DFT results

With r2SCAN+rVV10, we obtain for C19H17NaO19Zn3 (space group No. 1) a me* of 27.00 m0.
With r²SCAN, we obtain for VRh4Zn3 (space group No. 47) a magnon energy bandwidth of 233 meV.
With r²SCAN, we obtain for SrLaSi3 (space group Cmcm) a Sr 4d PDOS at EF (states/eV/Sr atom) of 0.52, a La 5d PDOS at EF (states/eV/La atom) of 0.41, a La 4f PDOS at EF (states/eV/La atom) of 0.18 and a Si 3p PDOS at EF (states/eV/Si atom) of 0.25.
Calculations on TaNb6In (space group No. 200) with r²SCAN yield a mean Ta Bader volume of 20.2 Å3, a mean Nb Bader volume of 17.7 Å3 and a mean In Bader volume of 21.5 Å3.
With r²SCAN, we obtain for LiNbO3 (space group C2/m) a me* of 4.50 m0.
Calculations on Ba2HgS5 (space group No. 62) with r2SCAN+rVV10 yield a b-axis electron effective mass of 0.50 m0, an electron effective mass along c of 1.5 m0 and an electron effective mass along the a axis of 2.4 m0.
Calculations on Mn2NiN (space group No. 194) with r²SCAN yield a 11 component of the elastic stiffness tensor in Voigt notation of 250 GPa, a 12 component of the elastic stiffness tensor in Voigt notation of 84.7 GPa, a 13 component of the elastic stiffness tensor in Voigt notation of 104 GPa, a 33 component of the elastic stiffness tensor in Voigt notation of 303 GPa and a 44 component of the elastic stiffness tensor in Voigt notation of 94.0 GPa.
With r²SCAN, we obtain for Sr2Pd3Pt (space group No. 166) (remark: metallic, and in good metals electrons carry most of the heat) an electronic thermal conductivity from the Wiedemann–Franz law at 300 K of 29 W/m-K, a bulk modulus divided by modulus of rigidity of 2.62, a speed of sound (longitudinal) of 4.00 km s⁻¹, a shear-wave speed cs of 2.01 km s⁻¹, an average elastic wave velocity vm of 2.25 km s⁻¹, a θ_Debye of 247 K and a minimum phonon thermal conductivity of 0.60 W/m-K.